Relaxed structures from a DFT study of a Ge dangling bond (backed by three Si) near the interface of SiO2 on relaxed Si0.75Ge0.25(001)

They can include metastable forms and reference structures, such as a clean host or a free molecule. Learned potentials proposed many of the starting structures, and made any amorphous part.

A reaction's end (Ge24H5O72Si112, charge +1), relaxed in r2SCAN:
213
Lattice="10.9898 0 0 0 10.9898 0 0.0872 0.6446 30.3031" pbc="T T T"
H 2.699 8.324 0.002
O 10.614 5.265 0.12
H 2.913 9.984 0.082
O 10.952 0.36 0.305
O 3.419 10.79 0.343
O 5.301 9.134 0.436
Ge 6.597 1.268 0.559
Ge 1.681 7.303 0.551
Si 4.676 4.729 0.682
Si 6.571 6.264 0.709
Si 0.947 1.559 0.833
Si 9.86 10.206 0.764
Si 9.494 4.373 0.887
Si 5.787 8.223 1.74
Si 5.567 2.949 1.945
Si 2.874 5.712 1.889
Si 0.078 8.505 1.925
Si 8.201 0.217 2.039
Si 2.655 0.432 1.95
Si 10.816 2.985 2.189
Si 8.197 5.665 2.258
Si 4.208 7.113 3.237
Si 4.178 1.616 3.29
Si 1.443 4.346 3.266
Si 9.677 7.144 3.331
Si 6.948 9.672 3.274
Si 1.49 9.802 3.288
Si 9.516 1.565 3.48
Si 6.923 4.17 3.481
Ge 5.517 0.108 4.623
Ge 0.036 0.156 4.694
Si 2.787 2.971 4.663
Ge 0.051 5.699 4.678
Ge 5.495 5.657 4.692
Si 2.859 8.453 4.66
Si 8.334 8.454 4.731
Si 8.267 2.913 4.891
Ge 6.87 1.494 6.149
Ge 1.432 1.588 6.082
Si 4.125 4.298 6.105
Si 9.677 4.322 6.13
Ge 1.454 7.095 6.078
Ge 6.939 7.05 6.087
Si 4.155 9.791 6.089
Si 9.666 9.785 6.133
Si 2.806 0.176 7.459
Si 5.494 2.928 7.477
Si 0.045 2.951 7.477
Si 2.787 5.675 7.47
Si 8.305 5.672 7.487
Si 0.048 8.435 7.488
Si 5.534 8.44 7.45
Si 8.305 11.143 7.5
Si 4.137 1.567 8.835
Si 9.661 1.57 8.822
Si 1.428 4.296 8.824
Si 6.926 4.274 8.812
Si 4.157 7.069 8.801
Si 9.647 7.066 8.833
Si 1.444 9.792 8.829
Si 6.92 9.777 8.822
Si 8.312 2.934 10.186
Si 2.801 2.952 10.19
Ge 11.004 5.643 10.197
Ge 5.518 5.66 10.174
Si 2.816 8.428 10.193
Si 8.278 8.438 10.184
Ge 0.048 11.168 10.21
Ge 5.537 11.167 10.201
Ge 1.452 1.603 11.625
Ge 6.949 1.589 11.62
Si 4.146 4.293 11.582
Si 9.639 4.267 11.608
Ge 1.436 7.029 11.589
Ge 6.91 7.064 11.591
Si 4.168 9.781 11.587
Si 9.627 9.78 11.561
Si 8.277 5.651 12.941
Si 10.97 8.394 12.893
Si 0.042 2.967 13.014
Si 5.548 3.007 12.963
Si 2.784 5.608 12.988
Si 5.502 8.42 12.982
Si 2.856 11.176 12.952
Si 8.329 11.154 12.974
Si 1.375 9.781 14.141
Si 4.252 1.595 14.299
Si 9.656 1.592 14.335
Si 4.082 7.043 14.313
Si 9.653 6.979 14.286
Si 6.967 9.74 14.29
Si 1.44 4.269 14.435
Si 6.874 4.406 14.362
Si 8.285 3.02 15.631
Si 2.644 8.418 15.562
Si 8.336 8.371 15.647
Ge 0.075 11.137 15.635
Si 2.825 2.824 15.748
Ge 5.674 11.17 15.659
Ge 0.061 5.721 15.812
Ge 5.466 5.81 15.796
Ge 3.747 10.142 16.707
Si 2.008 0.817 16.844
Si 10.116 9.335 16.845
Si 7.107 1.579 17.001
Si 0.879 7.699 16.964
Si 4.201 4.232 17.084
Si 6.888 7.25 17.147
Ge 9.746 4.136 17.18
H 10.754 3.07 17.625
O 8.357 0.955 17.896
O 7.526 6.119 18.121
O 3.27 5.071 18.192
O 6.314 8.397 18.186
H 3.938 9.737 18.157
Si 5.466 2.619 18.276
O 9.72 9.752 18.397
O 1.837 0.672 18.507
O 1.111 7.596 18.613
O 4.338 1.494 18.688
Si 8.732 5.417 18.933
Si 8.833 10.932 19.06
O 0.861 5.11 19.317
Si 2.893 1.505 19.416
O 2.229 2.957 19.386
Si 2.354 4.532 19.42
O 9.752 6.586 19.443
O 6.088 3.131 19.683
Si 0.364 6.612 19.66
Si 6.456 9.067 19.657
O 7.471 10.317 19.681
O 9.72 0.712 20.191
O 5.002 9.588 20.183
O 8.077 4.73 20.256
Si 6.623 4.207 20.742
O 5.537 5.401 20.836
O 6.994 7.997 20.767
O 3.128 1.061 20.94
O 2.963 4.915 20.858
O 3.792 7.379 20.884
O 0.762 6.934 21.188
Si 4.112 5.885 21.405
Si 4.191 8.859 21.39
Si 10.254 11.292 21.668
O 9.934 9.716 21.818
O 2.867 9.649 21.85
O 0.845 0.472 21.959
Si 2.43 11.193 22.108
O 6.771 3.454 22.155
Si 6.737 8.031 22.372
O 5.263 8.682 22.62
Si 0.447 6.657 22.742
O 9.428 1.114 22.793
O 6.858 6.532 22.944
O 4.055 5.841 23.018
O 10.951 5.161 23.132
O 10.127 7.498 23.129
Si 9.443 8.934 23.132
O 7.834 8.914 23.151
O 2.978 0.603 23.577
O 1.763 7.005 23.63
Si 6.353 3.091 23.665
O 4.979 2.26 23.751
Si 9.051 1.831 24.186
Si 3.107 6.329 24.235
O 7.479 2.125 24.276
O 9.881 3.186 24.302
Si 10.044 4.766 24.417
Si 7.06 5.874 24.406
O 6.237 4.481 24.499
O 9.935 9.604 24.486
Si 3.921 1.403 24.612
O 8.623 5.523 24.558
O 2.775 5.04 25.14
O 3.9 7.401 25.153
O 3.003 2.44 25.44
O 9.402 0.943 25.486
O 6.506 6.941 25.508
O 4.647 11.432 25.72
O 10.841 5.11 25.78
Si 10.094 10.518 25.762
O 0.698 10.684 25.999
Si 3.149 3.867 26.164
Si 5.138 7.512 26.193
O 5.235 9.056 26.688
O 4.604 4.051 26.848
Si 4.505 10.463 27.012
O 9.431 9.828 27.076
O 2.932 10.265 27.344
O 2.164 3.899 27.425
Si 10.578 5.102 27.359
Si 1.446 10.866 27.41
O 4.872 6.599 27.507
O 9.084 5.629 27.712
O 1.389 1.423 27.815
O 10.729 3.602 28.005
Si 5.136 5.069 27.979
O 0.66 6.146 28.012
O 6.701 4.696 28.125
Si 1.203 2.947 28.272
O 5.1 11.09 28.425
Si 10.059 9.541 28.53
O 0.635 10.011 28.526
Si 7.947 5.421 28.834
O 10.074 7.996 28.956
O 4.425 4.907 29.432
Si 0.287 6.973 29.353
O 7.387 6.809 29.506
H 7.324 2.392 29.571
O 9.245 10.352 29.668
O 1.607 3.007 29.837
O 8.55 4.47 30.024
Si 5.176 11.214 30.043

A reaction's end (Ge24H5O72Si112, charge +1), relaxed in r2SCAN:
213
Lattice="10.9898 0 0 0 10.9898 0 0.0872 0.6446 30.3031" pbc="T T T"
H 3.002 8.341 0.049
O 10.576 5.343 0.155
O 10.918 0.363 0.299
O 5.206 9.113 0.443
O 3.49 10.97 0.368
Ge 6.6 1.202 0.54
Si 4.709 4.689 0.68
Si 6.572 6.267 0.702
Ge 1.457 7.065 0.705
Si 0.948 1.539 0.829
Si 9.845 10.207 0.773
Si 9.481 4.374 0.915
Si 5.772 8.232 1.72
Si 2.732 0.415 1.798
Si 5.59 2.898 1.938
Si 2.934 5.647 1.947
Si 8.195 0.215 2.05
Si 0.044 8.535 1.996
Si 10.819 2.974 2.185
Si 8.174 5.66 2.273
Si 1.556 9.834 3.248
Si 4.142 1.609 3.272
Si 1.425 4.323 3.303
Si 4.227 7.122 3.255
Si 6.936 9.671 3.272
Si 9.65 7.128 3.366
Si 9.521 1.557 3.483
Si 6.909 4.147 3.481
Ge 5.499 0.117 4.61
Ge 0.058 0.142 4.67
Si 2.8 2.959 4.678
Ge 5.494 5.638 4.701
Ge 0.045 5.698 4.701
Si 2.856 8.458 4.66
Si 8.312 8.459 4.745
Si 8.267 2.904 4.893
Ge 6.863 1.486 6.145
Ge 1.429 1.577 6.082
Si 4.118 4.295 6.119
Si 9.669 4.311 6.141
Ge 6.931 7.042 6.097
Ge 1.457 7.099 6.084
Si 4.159 9.79 6.09
Si 9.674 9.789 6.123
Si 2.806 0.17 7.462
Si 0.045 2.941 7.481
Si 5.494 2.921 7.481
Si 2.785 5.676 7.479
Si 8.301 5.666 7.494
Si 0.044 8.436 7.488
Si 5.529 8.438 7.456
Si 8.307 11.14 7.494
Si 4.136 1.562 8.838
Si 9.657 1.565 8.825
Si 1.426 4.292 8.826
Si 6.923 4.268 8.818
Si 4.154 7.068 8.809
Si 9.646 7.064 8.835
Si 1.441 9.79 8.832
Si 6.923 9.774 8.82
Si 2.8 2.949 10.192
Si 8.31 2.929 10.191
Ge 11.001 5.639 10.199
Ge 5.515 5.657 10.178
Si 2.813 8.428 10.198
Si 8.277 8.435 10.186
Ge 0.045 11.164 10.213
Ge 5.538 11.163 10.201
Ge 1.449 1.601 11.626
Ge 6.947 1.585 11.624
Si 4.144 4.29 11.587
Si 9.637 4.264 11.611
Ge 1.433 7.025 11.592
Ge 6.909 7.061 11.592
Si 4.167 9.78 11.589
Si 9.624 9.777 11.565
Si 8.274 5.647 12.944
Si 10.968 8.391 12.897
Si 0.041 2.965 13.017
Si 5.546 3.005 12.967
Si 2.783 5.606 12.992
Si 5.5 8.416 12.982
Si 2.855 11.177 12.953
Si 8.327 11.151 12.979
Si 1.375 9.781 14.141
Si 4.249 1.594 14.303
Si 9.654 1.592 14.339
Si 4.082 7.042 14.317
Si 9.65 6.974 14.286
Si 6.963 9.736 14.292
Si 1.439 4.267 14.439
Si 6.872 4.404 14.368
Si 8.284 3.02 15.638
Si 2.644 8.419 15.561
Si 8.331 8.365 15.645
Ge 0.074 11.136 15.636
Ge 5.67 11.166 15.659
Si 2.825 2.826 15.756
Ge 0.058 5.718 15.814
Ge 5.463 5.808 15.803
Ge 3.742 10.143 16.712
Si 2.005 0.819 16.848
Si 10.112 9.33 16.837
Si 7.101 1.575 17
Si 0.877 7.698 16.957
Si 4.198 4.235 17.098
Ge 9.745 4.138 17.191
Si 6.888 7.245 17.152
H 10.755 3.073 17.639
O 8.351 0.944 17.889
O 7.526 6.117 18.13
O 3.266 5.071 18.207
O 6.312 8.395 18.188
H 3.936 9.738 18.162
Si 5.468 2.619 18.283
O 9.712 9.739 18.389
O 1.831 0.678 18.511
O 1.109 7.604 18.605
O 4.331 1.505 18.699
Si 8.734 5.421 18.945
Si 8.83 10.923 19.052
O 0.859 5.127 19.341
Si 2.884 1.512 19.424
O 2.215 2.963 19.4
Si 2.349 4.538 19.437
O 9.75 6.595 19.45
O 6.113 3.115 19.686
Si 0.363 6.633 19.664
Si 6.453 9.063 19.659
O 7.47 10.313 19.684
O 9.73 0.701 20.173
O 4.998 9.583 20.184
O 8.082 4.734 20.27
Si 6.63 4.197 20.75
O 5.535 5.383 20.831
O 6.99 7.993 20.77
O 3.121 1.064 20.946
O 2.96 4.917 20.876
O 3.802 7.372 20.909
O 0.763 6.992 21.183
Si 4.122 5.874 21.419
Si 4.193 8.86 21.399
Si 10.252 11.281 21.653
O 9.927 9.707 21.809
O 2.866 9.649 21.852
O 0.84 11.453 21.965
Si 2.428 11.192 22.114
O 6.771 3.448 22.167
Si 6.734 8.028 22.374
O 5.269 8.698 22.626
Si 0.484 6.704 22.741
O 9.408 1.095 22.767
O 6.827 6.527 22.944
O 4.078 5.817 23.034
O 10.98 5.206 23.105
Si 9.448 8.956 23.146
O 10.188 7.549 23.191
O 7.843 8.889 23.159
O 2.978 0.602 23.581
O 1.811 7.029 23.617
Si 6.358 3.079 23.678
O 4.973 2.269 23.772
Si 9.047 1.847 24.144
O 9.818 3.237 24.154
Si 3.131 6.329 24.242
O 7.467 2.08 24.275
Si 10.04 4.795 24.358
Si 7.069 5.881 24.406
O 6.285 4.467 24.521
O 8.645 5.59 24.532
O 9.893 9.682 24.486
Si 3.914 1.402 24.625
O 2.762 5.053 25.151
O 3.926 7.396 25.163
O 2.986 2.446 25.434
O 9.494 1.044 25.47
O 6.524 6.938 25.521
O 10.829 5.048 25.746
O 4.627 11.434 25.741
Si 10.113 10.588 25.758
O 0.72 10.675 26.008
Si 3.133 3.869 26.164
Si 5.16 7.519 26.206
O 5.262 9.062 26.696
O 4.589 4.062 26.845
Si 4.512 10.459 27.038
O 9.423 9.934 27.077
Si 10.545 5.018 27.317
O 2.937 10.194 27.338
O 2.147 3.885 27.423
Si 1.473 10.836 27.421
O 4.89 6.604 27.521
O 9.065 5.571 27.69
O 1.434 1.391 27.832
O 10.705 3.522 27.953
Si 5.125 5.066 27.985
O 0.626 6.06 27.995
O 6.683 4.669 28.155
Si 1.197 2.914 28.264
O 5.076 11.092 28.445
Si 10.053 9.561 28.507
O 0.644 9.98 28.532
Si 7.942 5.393 28.835
O 10.049 7.984 28.825
Si 0.212 6.945 29.266
O 4.4 4.91 29.433
O 7.406 6.792 29.505
H 7.393 2.373 29.606
O 9.246 10.303 29.689
O 1.548 3.032 29.831
H 2.521 9.111 29.847
O 8.583 4.464 30.022
Si 5.058 11.229 30.08

A reaction's end (Ge24H5O72Si112, charge +1), relaxed in r2SCAN:
213
Lattice="10.9898 0 0 0 10.9898 0 0.0872 0.6446 30.3031" pbc="T T T"
H 2.998 8.335 0.046
O 10.557 5.358 0.146
O 10.917 0.361 0.3
O 5.209 9.109 0.44
O 3.488 10.963 0.372
Ge 6.597 1.2 0.54
Si 4.705 4.688 0.678
Si 6.572 6.263 0.701
Ge 1.447 7.061 0.695
Si 0.951 1.534 0.83
Si 9.845 10.205 0.776
Si 9.479 4.375 0.913
Si 5.772 8.23 1.718
Si 2.731 0.408 1.801
Si 5.585 2.897 1.937
Si 2.928 5.649 1.942
Si 8.194 0.215 2.05
Si 0.042 8.532 1.996
Si 10.821 2.976 2.179
Si 8.171 5.657 2.275
Si 1.554 9.83 3.249
Si 4.14 1.607 3.272
Si 1.424 4.323 3.302
Si 4.223 7.122 3.252
Si 6.934 9.671 3.271
Si 9.647 7.126 3.366
Si 9.52 1.56 3.48
Si 6.905 4.145 3.481
Ge 5.497 0.115 4.61
Ge 0.055 0.142 4.668
Si 2.798 2.959 4.678
Ge 5.49 5.637 4.699
Ge 0.043 5.697 4.7
Si 2.854 8.456 4.661
Si 8.31 8.459 4.745
Si 8.265 2.903 4.891
Ge 6.862 1.484 6.144
Ge 1.427 1.576 6.081
Si 4.116 4.294 6.119
Si 9.667 4.31 6.14
Ge 6.928 7.041 6.096
Ge 1.455 7.097 6.084
Si 4.157 9.789 6.089
Si 9.672 9.789 6.122
Si 2.804 0.17 7.462
Si 0.043 2.94 7.48
Si 5.493 2.921 7.48
Si 2.783 5.675 7.479
Si 8.299 5.665 7.493
Si 0.043 8.436 7.487
Si 5.527 8.437 7.456
Si 8.305 11.139 7.494
Si 4.134 1.561 8.837
Si 9.655 1.564 8.825
Si 1.424 4.29 8.826
Si 6.922 4.267 8.818
Si 4.152 7.067 8.809
Si 9.644 7.064 8.834
Si 1.439 9.789 8.832
Si 6.921 9.773 8.82
Si 2.799 2.949 10.192
Si 8.309 2.929 10.191
Ge 10.999 5.639 10.199
Ge 5.514 5.656 10.178
Si 2.811 8.427 10.198
Si 8.276 8.435 10.186
Ge 0.043 11.164 10.213
Ge 5.536 11.162 10.201
Ge 1.448 1.6 11.626
Ge 6.946 1.584 11.624
Si 4.143 4.29 11.587
Si 9.636 4.263 11.611
Ge 1.432 7.024 11.592
Ge 6.907 7.06 11.592
Si 4.166 9.779 11.589
Si 9.623 9.776 11.565
Si 8.272 5.646 12.944
Si 10.967 8.39 12.897
Si 0.04 2.964 13.017
Si 5.545 3.004 12.968
Si 2.782 5.605 12.992
Si 5.499 8.415 12.982
Si 2.854 11.177 12.954
Si 8.325 11.15 12.979
Si 1.374 9.78 14.141
Si 4.247 1.594 14.305
Si 9.653 1.591 14.339
Si 4.081 7.041 14.317
Si 9.649 6.972 14.286
Si 6.962 9.735 14.292
Si 1.439 4.265 14.44
Si 6.87 4.403 14.369
Si 8.284 3.019 15.64
Si 2.644 8.418 15.561
Si 8.33 8.363 15.644
Ge 0.073 11.136 15.637
Ge 5.668 11.165 15.659
Si 2.826 2.826 15.759
Ge 0.057 5.716 15.813
Ge 5.461 5.807 15.805
Ge 3.741 10.142 16.713
Si 2.004 0.819 16.849
Si 10.111 9.328 16.834
Si 7.099 1.573 17
Si 0.876 7.696 16.955
Si 4.198 4.236 17.104
Ge 9.745 4.136 17.192
Si 6.889 7.243 17.152
H 10.756 3.073 17.64
O 8.348 0.939 17.888
O 7.526 6.115 18.131
O 3.265 5.069 18.215
O 6.314 8.393 18.188
H 3.935 9.737 18.163
Si 5.469 2.617 18.287
O 9.71 9.734 18.387
O 1.829 0.679 18.512
O 1.108 7.603 18.604
O 4.328 1.506 18.698
Si 8.734 5.42 18.947
Si 8.829 10.918 19.05
Si 2.882 1.513 19.424
O 2.212 2.963 19.406
Si 2.348 4.538 19.446
O 0.86 5.13 19.353
O 9.749 6.595 19.453
O 6.119 3.105 19.691
Si 0.362 6.638 19.668
Si 6.455 9.058 19.66
O 7.471 10.308 19.687
O 9.734 0.697 20.168
O 4.999 9.576 20.185
O 8.084 4.73 20.272
Si 6.634 4.189 20.753
O 5.536 5.373 20.83
O 6.99 7.985 20.768
O 3.123 1.061 20.944
O 2.96 4.913 20.886
O 3.805 7.365 20.92
O 0.758 7.012 21.184
Si 4.127 5.866 21.427
Si 4.196 8.855 21.404
Si 10.255 11.279 21.648
O 9.922 9.707 21.808
O 2.872 9.647 21.857
O 0.843 11.447 21.963
Si 2.431 11.19 22.114
O 6.776 3.444 22.172
Si 6.737 8.018 22.373
O 5.275 8.695 22.629
Si 0.501 6.726 22.746
O 9.412 1.096 22.759
O 6.822 6.517 22.944
O 4.092 5.803 23.042
O 10.996 5.23 23.111
O 10.225 7.581 23.227
O 7.847 8.871 23.159
Si 9.45 8.967 23.154
O 2.982 0.607 23.579
O 1.839 7.044 23.606
Si 6.369 3.072 23.685
O 4.975 2.279 23.781
Si 9.052 1.858 24.129
O 9.779 3.269 24.093
Si 3.145 6.331 24.244
O 7.466 2.054 24.274
Si 10.042 4.812 24.35
Si 7.082 5.886 24.409
O 6.322 4.459 24.534
O 8.664 5.632 24.535
O 9.859 9.724 24.488
Si 3.914 1.408 24.626
O 2.755 5.063 25.156
O 3.939 7.397 25.165
O 2.982 2.454 25.429
O 9.544 1.095 25.465
O 6.532 6.94 25.523
O 10.827 5.009 25.748
O 4.621 11.439 25.745
Si 10.12 10.62 25.758
O 0.73 10.665 26.003
Si 3.129 3.874 26.164
Si 5.17 7.522 26.209
O 5.272 9.067 26.695
O 4.586 4.071 26.84
Si 4.514 10.46 27.039
O 9.422 9.981 27.08
Si 10.543 5 27.319
O 2.942 10.182 27.34
O 2.146 3.884 27.425
Si 1.48 10.83 27.419
O 4.898 6.609 27.526
O 9.062 5.555 27.688
O 1.445 1.387 27.824
O 10.708 3.509 27.966
Si 5.123 5.068 27.985
O 0.619 6.051 27.989
O 6.678 4.662 28.159
Si 1.204 2.907 28.266
O 5.074 11.094 28.447
Si 10.052 9.573 28.501
O 0.645 9.984 28.532
Si 7.941 5.384 28.836
O 10.046 7.989 28.79
Si 0.2 6.949 29.25
O 4.394 4.912 29.431
O 7.409 6.786 29.505
H 7.389 2.369 29.604
O 9.247 10.296 29.695
O 1.56 3.02 29.832
H 2.519 9.115 29.847
O 8.58 4.457 30.024
Si 5.056 11.227 30.082

A reaction's end (Ge24H5O72Si112, charge +1), relaxed in r2SCAN:
213
Lattice="10.9898 0 0 0 10.9898 0 0.0872 0.6446 30.3031" pbc="T T T"
O 10.631 5.22 0.127
O 10.964 0.308 0.301
O 5.275 9.124 0.434
O 3.495 10.948 0.354
Ge 6.607 1.218 0.548
Ge 1.703 7.293 0.604
Si 4.706 4.707 0.699
Si 6.57 6.277 0.724
Si 0.963 1.523 0.828
Si 9.864 10.201 0.849
Si 9.483 4.348 0.892
Si 5.772 8.238 1.735
Si 2.75 0.405 1.796
Si 5.595 2.913 1.946
Si 2.91 5.691 1.917
Si 0.089 8.49 1.975
Si 8.194 0.229 2.075
Si 10.816 2.953 2.177
Si 8.201 5.658 2.259
Si 1.548 9.835 3.245
Si 4.154 1.607 3.269
Si 1.436 4.33 3.263
Si 4.226 7.115 3.256
Si 9.671 7.13 3.349
Si 6.941 9.668 3.284
Si 9.533 1.556 3.503
Si 6.928 4.158 3.478
Ge 5.505 0.118 4.615
Ge 0.069 0.139 4.682
Si 2.799 2.966 4.657
Ge 5.507 5.647 4.698
Ge 0.055 5.689 4.684
Si 2.86 8.461 4.654
Si 8.331 8.452 4.739
Si 8.275 2.912 4.897
Ge 6.871 1.489 6.145
Ge 1.441 1.586 6.078
Si 4.125 4.295 6.104
Si 9.682 4.317 6.139
Ge 6.944 7.046 6.095
Ge 1.461 7.096 6.072
Si 4.161 9.79 6.088
Si 9.681 9.786 6.125
Si 2.813 0.174 7.458
Si 0.054 2.944 7.478
Si 5.497 2.925 7.475
Si 2.793 5.677 7.468
Si 8.31 5.669 7.493
Si 0.053 8.432 7.485
Si 5.537 8.44 7.451
Si 8.314 11.141 7.492
Si 4.142 1.564 8.834
Si 9.665 1.567 8.821
Si 1.434 4.295 8.821
Si 6.929 4.271 8.813
Si 4.161 7.069 8.802
Si 9.653 7.065 8.835
Si 1.448 9.79 8.826
Si 6.928 9.776 8.818
Si 8.316 2.932 10.186
Si 2.806 2.951 10.188
Ge 11.009 5.641 10.196
Ge 5.522 5.659 10.173
Si 2.82 8.429 10.193
Si 8.283 8.437 10.183
Ge 0.052 11.165 10.208
Ge 5.544 11.165 10.198
Ge 1.456 1.602 11.622
Ge 6.954 1.587 11.618
Si 4.15 4.292 11.581
Si 9.643 4.266 11.607
Ge 1.439 7.028 11.587
Ge 6.914 7.063 11.589
Si 4.174 9.781 11.585
Si 9.63 9.78 11.56
Si 8.281 5.65 12.942
Si 10.974 8.394 12.891
Si 0.046 2.966 13.012
Si 5.551 3.005 12.961
Si 2.787 5.607 12.986
Si 5.507 8.42 12.98
Si 2.861 11.177 12.951
Si 8.333 11.153 12.973
Si 1.378 9.781 14.139
Si 4.257 1.595 14.301
Si 9.66 1.592 14.334
Si 4.084 7.043 14.309
Si 9.658 6.98 14.283
Si 6.971 9.74 14.29
Si 1.444 4.269 14.434
Si 6.876 4.403 14.361
Si 8.288 3.016 15.631
Si 2.648 8.418 15.558
Si 8.342 8.373 15.645
Ge 0.078 11.137 15.635
Ge 5.68 11.169 15.66
Si 2.828 2.824 15.75
Ge 0.064 5.723 15.809
Ge 5.465 5.808 15.791
Ge 3.749 10.142 16.703
Si 2.011 0.815 16.844
Si 10.12 9.338 16.848
Si 7.111 1.578 17.006
Si 0.883 7.7 16.961
Si 4.202 4.235 17.085
Si 6.886 7.25 17.132
Ge 9.744 4.141 17.176
H 10.748 3.078 17.64
O 8.35 0.96 17.922
O 7.517 6.129 18.123
O 3.266 5.064 18.2
O 6.305 8.406 18.163
H 3.934 9.737 18.154
Si 5.47 2.624 18.273
O 9.73 9.76 18.404
O 1.842 0.666 18.512
O 1.115 7.594 18.612
O 4.34 1.501 18.686
Si 8.727 5.424 18.925
Si 8.832 10.928 19.073
O 0.852 5.108 19.319
Si 2.897 1.504 19.415
O 2.218 2.95 19.397
Si 2.345 4.526 19.42
O 9.748 6.593 19.437
Si 6.445 9.059 19.638
O 6.094 3.122 19.688
Si 0.36 6.612 19.652
O 7.478 10.293 19.696
O 9.712 0.702 20.22
O 4.994 9.586 20.17
O 8.074 4.741 20.253
Si 6.624 4.209 20.737
O 6.96 7.964 20.737
O 5.525 5.392 20.832
O 3.149 1.063 20.941
O 2.948 4.909 20.863
O 3.776 7.372 20.863
O 0.748 6.939 21.184
Si 4.101 5.882 21.394
Si 4.175 8.852 21.368
Si 10.272 11.312 21.691
O 2.856 9.647 21.836
O 9.975 9.738 21.883
O 0.864 0.503 21.97
Si 2.447 11.197 22.105
O 6.786 3.465 22.157
Si 6.712 8.013 22.339
O 5.243 8.668 22.601
Si 0.432 6.647 22.731
O 9.464 1.147 22.824
O 6.845 6.526 22.936
O 4.051 5.851 23.008
O 10.916 5.152 23.11
O 10.121 7.496 23.14
O 7.811 8.912 23.091
Si 9.415 8.919 23.139
O 3.004 0.582 23.582
O 1.744 6.976 23.631
O 4.999 2.25 23.741
Si 6.36 3.101 23.663
Si 9.071 1.86 24.213
Si 3.098 6.312 24.228
O 7.501 2.159 24.291
O 9.915 3.199 24.389
Si 10.033 4.791 24.421
Si 7.033 5.876 24.402
O 6.206 4.485 24.499
Si 3.956 1.387 24.609
O 8.593 5.508 24.552
O 9.794 9.537 24.558
O 2.788 5.005 25.119
O 3.871 7.393 25.155
O 9.408 0.945 25.506
O 3.025 2.403 25.455
O 6.482 6.949 25.5
O 4.699 11.427 25.715
O 10.832 5.217 25.76
Si 10.044 10.501 25.768
O 0.667 10.59 25.968
Si 3.155 3.846 26.162
Si 5.111 7.508 26.193
O 5.206 9.05 26.697
O 4.595 4.038 26.866
Si 4.546 10.487 27.031
O 9.447 9.865 27.142
Si 10.555 5.173 27.337
O 2.932 10.341 27.301
Si 1.476 10.951 27.285
O 2.138 3.878 27.396
O 4.841 6.591 27.5
O 1.209 1.449 27.724
O 9.073 5.715 27.704
O 10.676 3.659 27.952
Si 5.131 5.069 27.988
O 0.672 6.166 28.017
O 6.706 4.732 28.102
Si 1.129 2.982 28.242
O 5.099 11.092 28.441
O 0.68 10.005 28.505
Si 9.974 9.507 28.594
Si 7.941 5.46 28.83
O 10.124 7.989 28.994
H 1.271 9.703 29.233
O 4.434 4.905 29.442
Si 0.332 6.933 29.402
O 7.384 6.844 29.509
H 7.407 2.382 29.612
O 9.248 10.347 29.726
O 1.535 2.983 29.791
O 8.551 4.493 29.996
Si 5.077 11.228 30.089
H 2.696 9.027 30.288
